## MgS (magnesium sulfide) (R3m)
DFT-HSE06 results
theoretical direct gap E$_g$,dir: 4.554 eV